Task: estimate the PBEsol+DMFT result for Mn substituting for Fe in LiFeO3 [R-3] (1 in 8).
Answer: largest lasting moment of a d shell in the paramagnet 2.772 μB and largest instantaneous moment of a d shell 3.057 μB

Q: What does HSE give for the (110) surface plane of Rh$_2$PdZn$_3$ [P4/mmm] (8.4 Å film)?
A: The work function is 4.70 eV.

Q: What does r²SCAN give for a neutral As vacancy in MgAs2O6 [P-31m] (27-atom cell)?
A: The net spin moment of the cell is 5 μB and the largest spin moment on one atom is 0.624 μB.

Q: What does LDA give for the (11-20) surface of FeCo2Ni2 [R3m] (3.7 Å film)?
A: The magnetic moment is 1.55 μB per atom.

Task: estimate the r²SCAN result for substitutional cesium on the barium site (CsBa) in rhombohedral BaTiO$_3$ (1 in 7).
Answer: lattice constant a 5.709 Å, lattice constant c 7.031 Å, mean distance from the doped site to its 12 nearest neighbours 2.936 Å and change in volume per atom 1.573 %

Task: estimate the MS-PBEl result for the (110) surface plane of TiPdZnAl [F-43m] (10.9 Å film).
Answer: density of states within about 0.2 eV of the Fermi level 0.367 states/eV per atom

Task: estimate the optB88-vdW result for substitutional bismuth on the beryllium site (BiBe) in wurtzite-derived BeSiN$_2$ (1 in 8).
Answer: theoretical widest gap near the Fermi level 1.561 eV and theoretical gap between filled and empty levels 0.020 eV

Task: estimate the HSEsol result for substitutional erbium on the magnesium site (ErMg) in MgCN$_2$ [R-3m] (1 in 16) (remark: doubtful).
Answer: theoretical widest gap near the Fermi level 1.231 eV

Task: estimate the r²SCAN+rVV10 result for the (010) surface plane of Ag$_2$GeSSe$_2$ [Cmc2$_1$] (7.1 Å film).
Answer: surface energy 0.30 J/m²

Task: estimate the r²SCAN result for the (11-20) surface of Ti4AlC2S [P-6m2] (6.2 Å film).
Answer: work function 3.54 eV

Task: estimate the HISS result for a slab cut parallel to the (11-20) plane of YCuP (about 8 Å thick (on the ordered crystal's own axes), with Au for the outermost Cu).
Answer: theoretical band gap 0.00 eV

Q: What does r²SCAN+SOC give for the (001) surface plane of Sc$_5$Bi$_4$Se [I4/mmm] (14.6 Å film) (remark: doubtful: it includes the strain energy of another functional's geometry)?
A: The surface energy is 0.54 J/m².

Q: What does vdW-DF-C09 give for a neutral palladium-on-aluminum antisite (PdAl) in Y$_3$PdNiCuAl$_3$ [P3] (27-atom cell)?
A: The density of states within about 0.4 eV of the Fermi level is 0.690 states/eV per atom.

Task: estimate the r²SCAN+D4 result for the (100) surface plane of LaInO [P4/nmm] (6.1 Å film).
Answer: surface energy 0.84 J/m²

Q: What does GGA-PBEsol give for Au$_2$CuAg$_3$In$_8$ [P1]?
A: The formation energy is -0.09 eV per atom.

Q: What does r²SCAN give for YScGa$_6$Al$_4$N$_{12}$ [C2]?
A: The volume is 11.8 Å³ per atom.

Q: What does GGA-PBEsol give for substitutional silver on the molybdenum site (AgMo) in tetragonal BaMoO$_4$ (1 in 4)?
A: The substitution energy is 13.51 eV.

Task: estimate the GGA-PBEsol result for the (100) surface plane of Cs$_2$NiH$_4$ [I4/mmm] (9.1 Å film).
Answer: ionization energy 3.08 eV

Q: What does GGA-PBEsol give for the (110) surface plane of B19 WIr [Pmma] (5.9 Å film)?
A: The surface energy is 3.73 J/m².

Task: estimate the r²SCAN result for RuPtCuAl6 [P4mm].
Answer: lattice constant a 4.288 Å, lattice constant c 8.229 Å, density 5.724 g/cm³, mean distance to the nearest neighbour 2.528 Å and mean distance from Cu to its 10 nearest neighbours 2.566 Å

Task: estimate the GGA-PBEsol result for Fe$_4$CoPt$_2$Ni [P4mm].
Answer: transverse speed of sound in a polycrystal 2.806 km/s and elastic Debye temperature 405.8 K

Q: What does r²SCAN give for the (11-20) surface plane of WSiC$_2$ [R3m] (7.7 Å film)?
A: The surface energy is 2.06 J/m².

Task: estimate the rVV10 result for ScBi$_2$SbTe$_6$ [Pm].
Answer: hole mass (harmonic mean over directions) 0.172 m_e, shear modulus (Hill average) 18.08 GPa, Young's modulus (Hill average) 45.57 GPa and Poisson's ratio (Hill average) 0.260

Task: estimate the r²SCAN result for Mg substituting for V in Sr3V2O8 [R-3m] (1 in 4).
Answer: lattice constant a 5.552 Å, lattice constant c 20.67 Å and change in volume per atom 0.677 %